Relaxed structures from a DFT study of an ordered monolayer of the thiol C11H25NS (R-SH → RS* + H*, R = 11-aminoundecyl, H* on a surface anion) on bare anatase TiO2(101)

They can include metastable forms, forms that only their symmetry keeps from distorting, and reference structures, such as a clean host or a free molecule. Many lattices were held, and may come from another functional. Learned potentials proposed many of the starting structures, and made any amorphous part.

A slab (11 C, 25 H, 1 N, 32 O, 1 S and 16 Ti atoms), relaxed in rev-vdW-DF2 with the first 12 atoms held:
86
Lattice="1.8875 5.1237 0 -7.5501 0 0 0 0 48" pbc="T T F"
O -3.777 1.525 1
O -0.002 1.525 1
O -5.664 3.627 1.66
O -1.889 3.627 1.66
Ti -3.776 3.12 1.878
Ti -0.001 3.12 1.878
Ti -3.777 0.345 2.408
Ti -0.002 0.345 2.408
O -3.777 5.083 2.402
O -0.002 5.083 2.402
O -3.776 2.171 3.378
O -0.001 2.171 3.378
O -5.666 5.033 4.477
O -1.889 5.035 4.469
Ti -0.002 1.649 5.338
Ti -3.78 1.663 5.338
O -5.666 2.066 5.395
O -1.889 2.067 5.392
O -3.778 3.565 5.973
O -0.002 3.565 5.98
Ti -1.887 3.949 6.028
Ti -5.667 3.944 6.055
O -3.781 0.618 6.886
O 0 0.613 6.892
O -5.66 3.518 8.033
O -1.895 3.527 8.005
Ti -3.783 0.2 8.855
Ti 0.003 0.176 8.866
O -5.666 0.574 8.939
O -1.889 0.579 8.917
O -3.779 2.07 9.522
O 0 2.074 9.507
Ti -1.885 2.474 9.544
Ti -5.669 2.472 9.622
O -5.666 4.24 10.44
O -1.889 4.238 10.418
O -1.869 1.996 11.5
O -5.677 1.986 11.579
Ti -1.888 3.847 12.433
Ti -5.661 3.805 12.485
O -3.779 4.227 12.481
O 0.001 4.209 12.472
Ti -1.881 1.059 13.013
O -3.755 0.549 13.224
Ti -5.687 1.033 13.164
O -0.022 0.545 13.283
O -1.91 2.673 13.905
O -5.654 2.698 13.966
H -3.791 1.733 15.394
H -2.799 4.146 15.364
S -5.485 0.054 15.753
C -4.161 1.208 16.285
H -1.548 2.033 16.421
H -0.671 4.88 16.438
H -4.681 1.953 16.909
C -3.008 0.566 17.046
C -1.946 1.624 17.369
H 0.662 2.553 17.514
H -0.309 0.246 17.719
H -2.429 2.474 17.889
H -3.376 0.09 17.975
C -0.786 1.109 18.221
C 0.261 2.193 18.484
H -4.717 3.238 18.728
H -5.629 0.87 18.905
H -0.231 3.071 18.945
H -1.174 0.731 19.187
C -6.138 1.732 19.378
C -5.117 2.832 19.679
H -2.535 3.837 19.864
H -3.457 1.496 20.067
H -5.621 3.684 20.175
H -6.551 1.341 20.329
C -3.954 2.359 20.552
C -2.918 3.449 20.83
H -0.328 4.405 20.888
H -1.272 2.087 21.214
H -3.415 4.305 21.325
H -4.347 1.976 21.514
C -1.74 2.974 21.683
C -0.672 4.055 21.88
H 0.932 2.821 22.255
H -1.12 4.937 22.371
H -2.106 2.639 22.673
N 0.514 3.668 22.652
H 0.249 3.432 23.612

A slab (11 C, 25 H, 1 N, 32 O, 1 S and 16 Ti atoms), relaxed in rev-vdW-DF2 with the first 12 atoms held:
86
Lattice="1.8875 5.1237 0 -7.5501 0 0 0 0 48" pbc="T T F"
O -3.777 1.525 1
O -0.002 1.525 1
O -5.664 3.627 1.66
O -1.889 3.627 1.66
Ti -3.776 3.12 1.878
Ti -0.001 3.12 1.878
Ti -3.777 0.345 2.408
Ti -0.002 0.345 2.408
O -3.777 5.083 2.402
O -0.002 5.083 2.402
O -3.776 2.171 3.378
O -0.001 2.171 3.378
O -5.664 5.038 4.473
O -1.894 5.034 4.486
Ti -3.779 1.646 5.32
Ti -0.003 1.665 5.338
O -5.663 2.069 5.397
O -1.893 2.073 5.395
O -3.779 3.57 5.986
O -0.003 3.565 5.982
Ti -5.662 3.952 6.04
Ti -1.895 3.929 6.087
O -3.763 0.63 6.893
O -0.013 0.629 6.888
O -5.674 3.55 8.017
O -1.892 3.542 8.058
Ti -3.779 0.205 8.811
Ti -0.004 0.227 8.862
O -5.663 0.614 8.911
O -1.894 0.61 8.962
O -3.779 2.105 9.532
O -0.009 2.095 9.537
Ti -5.659 2.505 9.567
Ti -1.901 2.452 9.716
O -5.65 4.277 10.422
O -1.88 4.311 10.436
O -5.692 2.051 11.522
O -1.911 2.116 11.652
Ti -1.894 3.934 12.324
Ti -5.651 3.889 12.456
O -3.771 4.259 12.467
O 0.015 4.358 12.462
Ti -5.655 1.119 13.048
O -3.807 0.642 13.205
O 0.037 0.58 13.303
Ti -1.861 0.974 13.369
O -5.678 2.738 13.914
O -1.759 2.878 14.016
H -1.281 3.312 14.771
H -3.661 1.994 15.465
S -2.023 0.199 15.609
H -3.129 5.032 16.017
C -3.355 1.292 16.255
H -6.027 2.118 16.474
C -4.569 0.549 16.805
H -2.89 1.888 17.056
C -5.611 1.547 17.326
H -7.241 0.125 17.515
H -0.676 2.412 17.645
H -2.364 4.988 17.615
H -5.101 2.293 17.968
C -6.75 0.91 18.121
C -0.245 1.942 18.551
H -1.865 0.543 18.865
H -2.818 2.904 18.943
H -6.337 0.406 19.017
H 0.258 2.763 19.101
C -1.364 1.364 19.417
C -2.401 2.405 19.841
H -4.031 1.003 20.097
H -5 3.329 20.116
H -0.929 0.908 20.326
H -1.9 3.202 20.423
C -3.549 1.823 20.666
C -4.605 2.864 21.041
H 0.299 3.725 21.21
H -6.238 1.455 21.299
H -3.134 1.364 21.585
H -4.125 3.685 21.61
C -5.771 2.293 21.849
C 0.709 3.334 22.158
H 1.177 4.2 22.674
H -5.388 1.866 22.798
N -0.407 2.735 22.909
H -1.148 3.425 23.06
H -0.089 2.444 23.838
